Calculated properties

According to r2SCAN, tetragonal BaMn2O4 (I4_1/a, tetragonal) has a ΔHf of -2.38 eV/atom.